According to PBEsol, In8P3Sb5 (space group C222) has a density of electronic states g(E) within roughly 0.4 eV on either side of the Fermi level of 0.422 states/eV per atom.
According to r2SCAN+rVV10, Sr4In2Zn6Sn3Ge5 (space group Fmm2) (-0.75% biaxial strain in the (001) plane) (remark: doubtful) has a density of electronic states g(E) within roughly 0.4 eV on either side of the Fermi level of 0.164 states/eV per atom.
At the PBEsol level, Ti4InO3 (space group P63/mmc) (on the lattice of Ti4InN3) shows a density of electronic states g(E) within roughly 0.4 eV on either side of the Fermi level of 0.609 states/eV per atom, a modulus of rigidity (Hill average) of 82.37 GPa, a Young's modulus E in the Hill approximation of 216.2 GPa, an elastic constant C11 of 268.5 GPa, an elastic constant C12 of 132.5 GPa and an elastic constant C13 of 163.4 GPa.
According to PBEsol, MnFe4Co2Pd (space group P42/mmc) has a density of electronic states g(E) within roughly 0.4 eV on either side of the Fermi level of 1.078 states/eV per atom, a spin polarization near the Fermi level of -26.91 %, a maximum zone-centre phonon frequency ω_max of the modelled cell of 326.2 1/cm, a highest spin magnetic moment among all atomic sites of 2.741 Bohr magnetons and a relative energy vs. I4/mmm ordering of 4.347 meV per atom.
At the LDA level, Mg2Ge (space group Pnma) shows a density of electronic states g(E) within roughly 0.4 eV on either side of the Fermi level of 0.204 states/eV per atom.
According to AM05, WHfO4 (space group P4/nbm) (remark: doubtful: a missing or small moment may come from starting with too little spin, or none) has a density of electronic states g(E) within roughly 0.4 eV on either side of the Fermi level of 0.609 states/eV per atom.
At the rev-vdW-DF2 level, HfTiGa4Al6 (space group I-42m) shows a density of electronic states g(E) within roughly 0.4 eV on either side of the Fermi level of 0.415 states/eV per atom.
According to PBEsol, BaLuP2O8 (space group P-3m1) has a density of electronic states g(E) within roughly 0.4 eV on either side of the Fermi level of 0.764 states/eV per atom.
At the TM level, Hf2ZrScNb4 (space group Cm) shows a density of electronic states g(E) within roughly 0.4 eV on either side of the Fermi level of 1.375 states/eV per atom.
At the r2SCAN+D3(BJ) level, Au2GeO3 (space group P21/m) shows a density of electronic states g(E) within roughly 0.4 eV on either side of the Fermi level of 0.139 states/eV per atom.
According to r²SCAN, Au8Zn2Sn (space group C2/m) has a density of electronic states g(E) within roughly 0.4 eV on either side of the Fermi level of 0.263 states/eV per atom.
At the r²SCAN level, WMo2CrC4 (space group Amm2) shows a density of electronic states g(E) within roughly 0.4 eV on either side of the Fermi level of 0.247 states/eV per atom.
At the r2SCAN+rVV10 level, Fe10CoPd (space group C2/m) (-1% uniaxial strain along [010]) shows a density of electronic states g(E) within roughly 0.4 eV on either side of the Fermi level of 0.533 states/eV per atom, a spin polarization near the Fermi level of -51.48 % and a highest spin magnetic moment among all atomic sites of 3.017 Bohr magnetons.
At the r2SCAN+rVV10 level, MnGeTe3 (space group R-3) (spins alternating (0001) planes) shows a density of electronic states g(E) within roughly 0.4 eV on either side of the Fermi level of 0.491 states/eV per atom and a highest spin magnetic moment among all atomic sites of 3.852 Bohr magnetons.
According to HSE06, LaLu2O4 (space group Cmcm) has a density of electronic states g(E) within roughly 0.4 eV on either side of the Fermi level of 0.114 states/eV per atom.
According to PBEsol, Cr5B3 (space group I4/mcm) (+1.5% biaxial strain in the (001) plane, other dimensions held) has a density of electronic states g(E) within roughly 0.4 eV on either side of the Fermi level of 0.830 states/eV per atom, a strain-induced change in total energy of 9.171 meV per atom and a ⟨σ∥⟩ (tension positive) of 10.58 GPa.
According to TM, orthorhombic MnAl6 (-2.25% uniaxial strain along [001]) has a density of electronic states g(E) within roughly 0.4 eV on either side of the Fermi level of 0.350 states/eV per atom, a strain-induced change in total energy of 4.232 meV per atom and a σ_uniaxial (tensile > 0) of -4.028 GPa.
At the PBEsol level, Ta11Cr (space group Cmmm) shows a density of electronic states g(E) within roughly 0.4 eV on either side of the Fermi level of 1.252 states/eV per atom.
At the PBEsol+D3 level, C12H8Br2AuN4 (space group P-1) (at 10 GPa) (remark: doubtful: the average over energy may be far from the value at the Fermi level itself, and can even change the other way) shows a density of electronic states g(E) within roughly 0.4 eV on either side of the Fermi level of 0.102 states/eV per atom.
At the r²SCAN level, Ca4Ir2RuPtN4 (space group Fmmm) shows a density of electronic states g(E) within roughly 0.4 eV on either side of the Fermi level of 0.287 states/eV per atom.
At the PBEsol level, SrAg2IrF8 (space group P2/m) shows a density of electronic states g(E) within roughly 0.4 eV on either side of the Fermi level of 0.503 states/eV per atom, a spin polarization near the Fermi level of -26.27 % and a highest spin magnetic moment among all atomic sites of 0.523 Bohr magnetons.
At the r2SCAN-L level, In5B2N5P2 (space group R3m) shows a density of electronic states g(E) within roughly 0.4 eV on either side of the Fermi level of 0.204 states/eV per atom.
According to PBEsol, Pb3Si13 (space group R3m) (+3% uniaxial strain along [0001], other dimensions held) has a density of electronic states g(E) within roughly 0.4 eV on either side of the Fermi level of 0.204 states/eV per atom, a strain-induced change in total energy of 8.070 meV per atom and a σ_uniaxial (tensile > 0) of 3.511 GPa.
At the r²SCAN level, Pt4Ag2InGa (space group P4/mmm) shows a density of electronic states g(E) within roughly 0.4 eV on either side of the Fermi level of 0.271 states/eV per atom.